Measurements on Cu2ZnSiS4 (wurtz-stannite, Pmn21) find a band gap of 3.1 eV (indirect, E parallel to c, extrapolated to 0 K). Within DD-RSH-CAM with spin-orbit coupling, kesterite CZSiS (space group I4̄, tetragonal) is found to have a calculated bandgap of 3.67 eV.

Mg6 Se7 Sn1 Te7 Zn7 (space group R3, rhombohedral) was studied in HSEsol, where its calculated bandgap equals 2.22 eV.

Within HSE06, langasite-type strontium gallogermanate is found to have a calculated bandgap of 4.53 eV.

Within r2SCAN, Lu3YO6 (space group Ia-3) is found to have a calculated bandgap of 4.34 eV.

ordered Cs₀.₅Na₀.₅Mg₄SbTe₃ (space group P3̄m1, trigonal) was studied in HSE06, where its calculated bandgap equals 1.74 eV.

O1 S2 Tm2 (space group P2₁/c, monoclinic) was studied in HSE06 (remark: 4f levels left out), where its calculated bandgap equals 3.66 eV.

Within HSE06, B4 Cr1 La1 (space group Pbam, orthorhombic) is found to have a calculated bandgap of 0.00 eV.

When BaTiO3 (P4mm) is measured, the band gap is 3.15 eV. Within HSE06, h-barium metatitanate is found to have a calculated bandgap of 3.32 eV.